ScPt2In, (110) thin film, about 9 Å thick by DFT (LDA) (remark: doubtful) → work function Φ 4.4 eV
tetragonal Sc3Ir2Cu [P4/mmm, #123], (1 1 0) surface, 4.4 Å film by BEEF-vdW → work function Φ 3.7 eV